Computed values

Task: estimate the B3LYP-D4/C-PCM with no outer waters result for the [Cr(C2H3N3)(OH)(H2O)4]2+ cation in aqueous media (octahedral, quartet, ligand bound by 1 ring N, protonated at ring N; ligand, in any protonation state: 1,2,4-triazole).
Answer: Cr–N(ring) distance 2.043 Å, Cr–O(hydroxo) bond length 1.857 Å, shortest Cr–Ow bond distance 2.028 Å and longest Cr–O(aqua) distance 2.076 Å